DFT results

Formula  System  Functional  Remark  E(chemisorbed) − E(free gas) [eV]
one O2 molecule on isolated monolayer h-BN perforated by a ten-atom, two-ring pore with 8 edge atoms each passivated by one H  relaxed defect with distinct sides, one designated upper  rev-vdW-DF2 on r2SCAN+rVV10 geometries  r2SCAN+rVV10 missed its lab check on the few such cases measured; bonds of the sheet break open; the molecule pulls one of the sheet's atoms from its place; one such state, which may not be the lowest  -2.13